Q: What does PBE give for a sheet of ordered PtSe0.75S1.25 (remark: doubtful: the cell and its end members may not have kept one structure)?
A: The alloy formation energy referenced to the corresponding PtS2 and PtSe2 sheets is 4.454 meV/atom.